Simulation summary

HfTiSe2Te2 (P3m1), P substituting for Te (next to 3 Ti), 1 in 8 | PBE+D3(BJ) | substitutional energy: 0.9 eV
TaNi3 (Pmmn) | GGA-PBEsol | formation enthalpy: -0.4 eV/atom
In2Al5PAs6 (P1), neutral As vacancy (site 4 of 6), 28-atom cell | PBE+D3 (remark: doubtful) | total magnetization of the cell: 0.333 Bohr magnetons | highest spin moment of any atom: 0.025 Bohr magnetons
Ti4IrNi3Si4 (Pm) | GGA-PBEsol | density of states N(E) averaged over approximately E_F ± 0.4 eV: 0.614 states/eV per atom
MoAg (P21/m), (010) surface, 12.3 Å film | GGA-PBEsol | average nearest-neighbor distance: 2.539 Å | extent of the slab's atomic coordinates along the surface normal: 10.49 Å | min. internuclear distance: 2.325 Å
AsBiBrNa (R3m, No. 160), neutral missing Br atom (V_Br), 28-atom cell | PBE+D3(BJ) (remark: doubtful) | total magnetization of the cell: 0.349 Bohr magnetons | highest spin moment of any atom: 0.022 Bohr magnetons
C (Fd-3m), (111) surface, 16.5 Å film, hydrogen-capped | GGA-PBE | surface energy γ relative to the bulk crystal and gas-phase H2: -0.971 J/m2
Al2Cu2Pt, (001) slab, about 13 Å thick ({110} on the underlying tetragonal axes) | GGA-PBE | WF: 3.8 eV
Ga3AlN4 (C2/m), (010) surface, 4.5 Å film | GGA-PBE | WF: 4.7 eV; vs measured: Al0.25Ga0.75N (alloy, P63mc): work function 2.9 eV (film, (000-1) face, Si-doped n-type, N-polarity, 20 nm strained on GaN, cleaned surface, UPS)
MoSTe, atomically thin sheet | r2SCAN+D3(BJ) | mean in-plane stiffness (2D Young's modulus): 108.1 N/m
GeNiRuSi (001) (P21, No. 4), 4.7 Å film | GGA-PBE (remark: doubtful: it includes the strain energy of another functional's geometry) | surface energy per unit area: 1.6 J/m2
reidite (zirconium silicate) (I41/a, No. 88), (001) facet, 10.6 Å film | RPBE | ionization potential (IP): 7.2 eV
GaInO3 (0001) (R-3, No. 148), 19.1 Å film | PBE0@PBE | calculated band gap: 3.7 eV; vs measured: bulk GaInO3 (β-Ga2O3 type, C2/m): band gap 3.3 eV (approximate)
AlGaO3 (0001) (R-3, No. 148), 13.4 Å film | PBE0@PBE | ionization potential (IP): 8.2 eV
ordered BaZr0.5Ti0.5O3 (P4mm, No. 99), substitutional F on the O site (F_O) (next to 1 Ti), 1 in 24 | r2SCAN meta-GGA (remark: doubtful) | total magnetization of the cell: 0.333 Bohr magnetons | highest spin moment of any atom: 0.047 Bohr magnetons
LaLuO3 (Pnma), (001) surface, 11.6 Å film | GGA-PBE | electron affinity (EA): 1.8 eV
Mn3Co3As2P (P-6) | MACE-MPA-0 (machine-learned potential) | volume: 13 Å^3/atom
MgZnCl4 (C2/m) | PBE+D3(BJ) | B_0: 23 GPa
Ge2Sc2Se5 (P-3m1, No. 164), atomically thin sheet, 2 layers | rev-vdW-DF2 | electron affinity (EA): 5.1 eV
D0a AlCu3 (100), 8.5 Å film | GGA-PBE | WF: 4.8 eV
EuAg3Au2 (Cmmm) | GGA-PBEsol | magnetization M: 1.2 μ_B/atom
ordered PtS0.25Se1.75 (Pm, No. 6), atomically thin sheet, 1 layer | PBE+D3(BJ) (remark: doubtful) | ionization potential (IP): 5.7 eV
AuNiSn2 (11-20) (P-3m1, No. 164), 12.5 Å film | r2SCAN meta-GGA | WF: 4.6 eV
ordered MoS0.75Se0.75Te0.5 (Pm, No. 6), neutral missing Se atom (V_Se) (site 1 of 3), 24-atom cell, from the pure elements | PBE+D3(BJ) | energy of formation: 3.0 eV